Calculated properties

* a-Si3N4 with 4.3 NH2/nm² and 4.3 NH/nm², reaction NH2* + toluidine → C7H8N* + NH3 (toluidine = p-toluidine), surface cell area 1.16 nm², p = 10 Pa: transition-state theory on HSE06-D3(BJ)//r2SCAN+rVV10 (remark: r2SCAN+rVV10 missed its lab check on sticking probabilities; crowded by its periodic images; its edge-sharing tetrahedra may be unusually reactive; one patch of a glass that a learned potential made; the slab has a lower form; with estimated vibrations) log10 of the forward rate constant from the adsorbed state (s⁻¹) at 250 °C -5.2
* clean (110) surface of tungsten, reaction [S]* + MoO2Cl2 → Cl* + [S]MoO2Cl* at a full inhibitor layer of butanethiol (bound by BuSH → C4H9* + S* + ½ H2; 2.7 per nm²), surface cell area 1.48 nm², p = 10 Pa: transition-state theory on rev-vdW-DF2//r2SCAN+rVV10 (remark: not checked against measurements; from a constrained structure, not a true saddle; the adsorbed precursor is ionized, so this holds only at about one per cell; the top may be a constrained point on the way into the layer; with estimated vibrations) log10 of the forward rate constant from the adsorbed state (s⁻¹) at 400 °C 9.3
* a-Al2O3 with a surface OH coverage of 7.2 per nm², reaction HfCl4 → HfCl3* + Cl*, surface cell area 1.11 nm², p = 10 Pa: transition-state theory on HSE06-D3(BJ)//r2SCAN+rVV10 (remark: r2SCAN+rVV10 missed its lab check on sticking probabilities; includes a surface proton's move; one patch of a glass that a learned potential made; other bonds change too; the slab has a lower form) log10 of the forward rate constant from the adsorbed state (s⁻¹) at 250 °C 10.9
* dried a-SiO2 with strained, exposed Si sites and 1.4 free OH/nm², reaction O-H* + PH3 → O-PH2* + H2, surface cell area 1.45 nm², p = 10 Pa: transition-state theory on optB88-vdW//r2SCAN+rVV10 (remark: r2SCAN+rVV10 missed its lab check on sticking probabilities; one patch of a glass that a learned potential made; other bonds change too; the slab has a lower form; with estimated vibrations) log10 of the forward rate constant from the adsorbed state (s⁻¹) at 250 °C -17.6
* a-HfO2 with a surface OH coverage of 6.7 per nm², reaction O-[C3H9Si]* + Hf(NMe2)4 → O-Hf(NMe2)3* + [C3H9Si]NMe2 (Hf(NMe2)4 = tetrakis(dimethylamido)hafnium) at a full inhibitor layer of methoxytrimethylsilane (bound by SiMe3(OMe) + H* → SiC3H9* + CH4O; 2.5 per nm²), surface cell area 1.19 nm², p = 10 Pa: transition-state theory on optB88-vdW//r2SCAN+rVV10 (remark: not checked against measurements; an unconfirmed saddle; one patch of a glass that a learned potential made; other bonds change too; with estimated vibrations) log10 of the forward rate constant from the adsorbed state (s⁻¹) at 250 °C -10.8
* clean (0001) surface of ruthenium, reaction HfCp2Cl2 → Hf(C5H5)2Cl* + Cl* (HfCp2Cl2 = dichlorobis(cyclopentadienyl)hafnium) at a full inhibitor layer of acetylacetone (enol) (bound by Hacac → C5H7O2* + ½ H2; 2.5 per nm²), surface cell area 1.57 nm², p = 10 Pa: transition-state theory on optB88-vdW//r2SCAN+rVV10 (remark: not checked against measurements; from a constrained structure, not a true saddle; the inhibitors move aside, over an unknown barrier; the top may be a constrained point on the way into the layer; with estimated vibrations) log10 of the forward rate constant from the adsorbed state (s⁻¹) at 250 °C 4.3